At the r²SCAN level, ordered Zr₀.₂Ti₀.₈Rh (space group P4/mmm) shows an absorption of a small sphere in water (400 to 700 nm) of 12 μm²/μm³ and an absorption of a small sphere in water (700 to 1350 nm) of 5.9 μm²/μm³. At the r²SCAN level, antiperovskite Ce₃AlC shows an interband ε2 (0.5 eV) of 19, an interband ε2 (0.75 eV) of 44, an interband ε2 (1 eV) of 45, an interband ε2 (1.25 eV) of 31, an interband ε2 (1.5 eV) of 24 and an interband ε2 (2 eV) of 18. At the r²SCAN level, Sc₂Rh (space group I4/mcm) shows a mean Bader basin volume (Sc) of 14.4 Å³ and a mean Bader basin volume (Rh) of 31.1 Å³. At the r2SCAN+U level, Rb₂TlNpF₈ (space group I4̄m2) shows a magnetisation of 0.10 T. At the r2SCAN+rVV10 level, C₂₆H₂₄Br₂CuN₄O₈ (space group P1̄) shows a magnetisation of 0.017 T. At the r2SCAN+U+rVV10 level, Rb₂NaMnBr₆ (space group Fm3̄m) shows a plasma frequency of 0.87 eV, a rms Fermi velocity of 1.31 ×10⁵ m/s, a resistivity times mean free path of 109 ×10⁻¹⁶ Ω m² and a spin polarisation of current of 100 %. According to r²SCAN, Zr2CuAu3Al2 (space group P3m1) has an interband ε2 (3 eV) of 17 and an interband ε2 (5 eV) of 13. At the r2SCAN+rVV10 shifted to the HSE06 gap level, C₂H₃KN₁₀O₃ (space group P2₁/c) shows a refractive index at long wavelengths of 1.75, an electronic permittivity of 3.05, a refractive index at 589 nm of 1.79, a birefringence at long wavelengths of 0.474, a birefringence at 589 nm of 0.542 and a Abbe number of 20. At the r²SCAN level, ScCu₂Ga₃ (space group Immm) shows a mean Bader basin volume (Sc) of 11.2 Å³, a mean Bader basin volume (Cu) of 15.6 Å³ and a mean Bader basin volume (Ga) of 17.1 Å³. At the r2SCAN+rVV10 level, Ba₂Ag₂HfSe₅ (space group C2/m) shows an elastic constant (C11) of 66.8 GPa, an elastic constant (C12) of 38.4 GPa, an elastic constant (C13) of 52.7 GPa, an elastic constant (C22) of 105 GPa, an elastic constant (C23) of 42.7 GPa and an elastic constant (C33) of 96.2 GPa. At the r2SCAN+rVV10 level, CaMgGeCl₆ (space group P4₂nm) shows a nearest neighbours (Mg–Cl) of 2.50 Å, a nearest neighbours (Ge–Cl) of 2.65 Å and a nearest neighbours (Ca–Cl) of 2.71 Å. At the r²SCAN level, Ra₂PrNbO₆ (space group C2/m) (remark: 4f levels left out) shows a calculated least direct gap of 3.47 eV, a calculated band gap with spin-orbit coupling of 3.45 eV and a calculated least direct gap with spin-orbit coupling of 3.46 eV.